First-principles data

Ni$_2$Si (Pnma), Ni self-interstitial by r2SCAN + transition-state theory with r2SCAN vibrations (remark: this method missed its lab check on diffusion in compounds) → log10 D$_d$ ∥ b (defect diffusivity in cm²/s, T = 300 °C) -5.1
In-Ga-Zn oxide (amorphous, 4:1:1 metal atomic ratio), In atom (bonded to 6 O at 2.04 to 2.33 Å), non-defective cell, melt-quench realization 2 by r2SCAN meta-GGA (remark: such values missed their lab check, which had only other elements; a learned potential made the glass; the sign means little, as η is near 1) → ¹¹⁵In quadrupole coupling C_Q (eQV_zz/h) -143 MHz, η$_Q$ 0.92
diamond-cubic Ge (Fd-3m), P on Ge's site next to P on Ge's site, at the measured lattice, charge 0, atom: P with 3 Ge at 2.33 to 2.35 Å and 1 P at 2.91 Å, part of the defect by r2SCAN meta-GGA → ground-state q$_{Bader}$(P) -0.55 e
isolated Co adatom on Ru(0001), unreacted on the surface by RPBE (remark: the same calculation in r2SCAN+rVV10 missed its lab check) → adatom binding energy E$_b$, free-atom reference (positive = bound) 3.54 eV